CoNi3Sn2 (P-3m1), -1.2% biaxial strain in the (0001) plane
functional: HISS
calculated VBM–CBM gap: 0.00 eV

CaLaIrAu (#38), keeping the CaLaIrNi lattice
functional: vdW-DF-cx
calculated VBM–CBM gap: 0.00 eV

Mg$_{4}$CdSe$_{2}$Te$_{3}$ (#160)
functional: HSE
calculated VBM–CBM gap: 2.19 eV

cubic perovskite lead zirconium oxide
functional: r²SCAN+rVV10
calculated VBM–CBM gap: 2.82 eV

Cd$_{2}$SiGeP$_{3}$Sb (#1), keeping the Cd$_{2}$SiGeP$_{3}$As lattice
functional: HSE
calculated VBM–CBM gap: 1.38 eV

D8m pentatungsten trisilicide, +1.6% biaxial strain parallel to (110)
functional: HSE
calculated VBM–CBM gap: 0.00 eV
observed: unstrained W5Si3 (I4/mcm): band gap 0 eV (a metal, no gap)

ordered In$_{0.5}$Al$_{0.5}$S (#62)
functional: HSE
calculated VBM–CBM gap: 1.36 eV

Ti$_{4}$Mo$_{3}$ (#8)
functional: HSE12
calculated VBM–CBM gap: 0.00 eV